DFT results

We ran ωB97M-V//r2SCAN+rVV10 on the reaction Sc* + F* + HI(g) → ScI* + HF(g) at a top Sc atom (originally bonded to 6 F) on sixfold-coordinated site on ScF3(100) (cell area 1.62 nm²) (remark: not checked against measurements) and found that its energy of reaction for ligand uptake is -0.05 eV.
We ran r2SCAN+rVV10 on free-standing WSi2N4 monolayer with an N adatom (remark: not checked against measurements) and found that its binding energy of the free neutral atom to the sheet (positive if bound) is 0.12 eV.
We ran PBEsol (partly with r2SCAN force constants) + T-matrix on a Mn dopant on a Ge site (Mn_{Ge}) in zinc-blende GeSi (ordered structure, neutral charge state, 3 unpaired electrons) (remark: not checked against measurements; leaves out scattering by the defect's spin or reorientation; rough, as its electronic state depends on the k-points; the real, disordered material conducts heat much less well) and found that its lowest resonant phonon-scattering frequency, sharp or broad, from the scattering phase shifts is 1.3 THz.
We ran r2SCAN meta-GGA on Na on Ga's site in wurtzite GaN (P63mc) (charge +1, C3v symmetry, local vibrational mode: the highest of 3, 2-fold degenerate, in a phonon gap) (remark: its lab check passed, but had no case like this; the ground state's spin is unsure) and found that its harmonic vibrational frequency is 479 cm-1 and its wavenumber ν̃ in the harmonic approximation from the smaller displacement set of the XC functional comparison is 481 cm-1.